Simulation summary

formula	symmetry	theory	result
Cu2 Mn1 S3	Fdd2, #43	DFT (r2SCAN)	principal EFG component V_zz at the Mn site -1.11 ×10²¹ V/m²; asymmetry parameter η of the Mn EFG tensor 0.80; size of the Mn NMR quadrupolar coupling C_Q 8.82 MHz; highest nuclear quadrupole resonance frequency of manganese 2.41 MHz
Cu2 Mg1 Sr6	Immm, #71	DFT (r2SCAN)	per-atom electron population of the occupied Cu(3d) states 9.9; normalized first moment of the occupied Cu 3d projected density of states about E_F -2.76 eV
Sr3Mg2In4	C2/m	DFT (r2SCAN)	ε_2^inter(0.5 eV) 44; ε_2^inter(0.75 eV) 32; ε_2^inter(1 eV) 32; ε_2^inter(1.25 eV) 27; ε_2^inter(1.5 eV) 21; ε_2^inter(2 eV) 18
Al1 B3 O7 Sr1	Cmme, #67	DFT (r2SCAN)	per-atom electron population of the occupied Al(3p) states 0.7; occupied Al 3p band centre relative to the VBM -4.05 eV; per-atom electron population of the occupied B(2p) states 1.1; occupied B 2p band centre relative to the VBM -5.28 eV; per-atom electron population of the occupied O(2p) states 5.0; occupied O 2p band centre relative to the VBM -2.95 eV
Cr1 F6 V1	R-3, #148	r²SCAN+U	∂E_g/∂p -10.3 meV/GPa; calculated change in band gap per unit volumetric strain 0.36 eV; calculated slope of the minimum direct gap vs. ln(V/V_0) 0.24 eV; d ln M/d ln V 0.00; B 34.6 GPa
Hf1 Pt3 Si4 Y2	P-4m2, #115	DFT (r2SCAN)	ρλ product along the least favorable axis 88.0 ×10⁻¹⁶ Ω m²
H4 N1 O4 Rb1 S1	Pnma, #62	DFT (r2SCAN)	N–H nearest-neighbor distance 1.02 angstrom; S–O nearest-neighbor distance 1.47 angstrom; Rb–O nearest-neighbor distance 2.79 angstrom
C18H20Cd2N10O12	P-1, #2	r²SCAN+rVV10	energy above the ground-state hull 197 meV atom⁻¹; cohesive energy 4.82 eV atom⁻¹; crystal density 2.26 g/cm³
LiPtCl4	C2/c	r²SCAN+rVV10	in-plane effective electron mass m*_e,∥ 13 mₑ; electron DOS effective mass 11 mₑ; effective density of states in the conduction band at 300 K 8.8e+20 cm^-3; CB1–CB2 separation within the CBM spin channel 0.00 eV; hole effective mass m_p* 11 mₑ; effective hole mass in the layer plane 7.9 mₑ
Mn1 O6 Ti1 W1	P-31c, #163	r²SCAN+U	size of the Ti NMR quadrupolar coupling C_Q 6.80 MHz; highest nuclear quadrupole resonance frequency of titanium 1.46 MHz; principal EFG component V_zz at the W site 10.8 ×10²¹ V/m²; asymmetry parameter η of the W EFG tensor 0.00; principal EFG component V_zz at the O site 2.47 ×10²¹ V/m²; asymmetry parameter η of the O EFG tensor 0.80
Pd8Zn3P2	Cmmm	DFT (r2SCAN)	intensity reflection coefficient at 450 nm 47 %; intensity reflection coefficient at 550 nm 56 %; intensity reflection coefficient at 633 nm 61 %; intensity reflection coefficient at 650 nm 61 %
BaMn(BO3)2	R-3	r²SCAN+U	elastic constant C15 -19.5 GPa
S6 Y3 Zr1	R-3, #148	DFT (r2SCAN)	m(Y) 0.03 Bohr magnetons
Ge2 Ni1 Pd1 Ti2	Pm, #6	DFT (r2SCAN)	m_h* (∥ b) 0.87 mₑ; hole mass along the a-axis 1.6 mₑ; hole effective mass perpendicular to the ab plane 17 mₑ
Ge3 La1 Pt6 Si1	P-6m2, #187	DFT (r2SCAN)	principal EFG component V_zz at the La site -6.15 ×10²¹ V/m²; asymmetry parameter η of the La EFG tensor 0.00; size of the La NMR quadrupolar coupling C_Q 30.6 MHz; highest nuclear quadrupole resonance frequency of lanthanum 6.56 MHz; principal EFG component V_zz at the Ge site -6.07 ×10²¹ V/m²; asymmetry parameter η of the Ge EFG tensor 0.76
Co2 Sc1 Ti2	P4/mbm, #127	DFT (r2SCAN)	unscreened Drude plasma energy 2.46 eV; minimum unscreened plasma energy over polarizations 2.09 eV; lowest plasmon frequency 14.30 eV; α_s (opaque sample) 43 %; light transmittance τ_v of a 10 nm layer 19 %; hyperbolic window width 0.00 eV